## Fr3Cu3As2 (R-3m), neutral H interstitial, 32-atom cell, from the pure elements
DFT (PBEsol) results
remark: doubtful
formation energy: 1.0 eV